Q: What does r2SCAN give for a Cr_{Ge} center (site 1 of 2) in Ge-III (substituted fraction x = 1/48)?
A: The unit-cell edge length a is 5.955 Å, the unit-cell parameter c is 7.079 Å, the ⟨d⟩ from the doped site to its 4 NNs is 2.510 Å and the change in average atomic volume is 0.088 %.

Task: estimate the PBEsol result for monoclinic Ag3 Al7 Ge1 Y3 (Cm, no. 8) (dopants close together).
Answer: average DOS within approximately ±0.4 eV of the Fermi level 0.392 states/eV per atom and energy change ΔE on forming the pair from isolated defects 0.038 eV

Q: What does PBEsol give for the (001) tetragonal C1 Hf2 N1 surface (I41/amd, no. 141) (9.1 Å slab)?
A: The average DOS within approximately ±0.2 eV of the Fermi level is 0.172 states/eV per atom.

Q: What does r2SCAN give for the (010) surface of Ba2Cu2BiS5 (C2/m) (6.0 Å film)?
A: The average nearest-neighbor distance is 2.476 Å, the distance between the top and bottom atomic planes of the slab is 4.453 Å and the minimum interatomic distance is 2.182 Å.